First-principles data

Crystal & Case & Theory & Remark & Core-level Ti 2p3/2 binding energy (from the vacuum level of the adsorbate-free surface, calibrated to one measured line) [eV] \\
\hline
fluorine-terminated anatase TiO2(101) (5.2 terminal F/nm², 5.2 bridging F/nm²) & surface Ti atom (bonded to 4 O and F, and to I of the adsorbate; 1.7 Å below the adsorbate-free surface's top heavy atom) beside reacted SiH2I2 (split into FH2ISi (with F from the slab, with no bond to the surface) and I (on Ti)), coverage 0.86 × 10¹⁴ cm⁻² & PBEsol ΔSCF on r²SCAN+rVV10 geometries & its lab check passed, but had no case like this; its calibration, in a metal, may not carry over; other products may be lower; less sure, as electrons probably drifted into a level that the hole pulls down; less sure for a transition metal in a compound & 464.37 \\